| Formula | Symmetry | Case | Theory | Enthalpy of solution of Bi substituting for Nb [eV] | Heat of solution of bismuth on the niobium sublattice at the solubility limit [eV] | Misfit volume of substitutional bismuth on the niobium sublattice [Å^3] | Solute–vacancy binding energy of Bi substituting for Nb [eV] |
|---|---|---|---|---|---|---|---|
| Nb2C (niobium carbide) | P-3m1 | dilute limit of Bi doping | r2SCAN meta-GGA | 3.86 | 3.86 | 6.1 | 2.01 |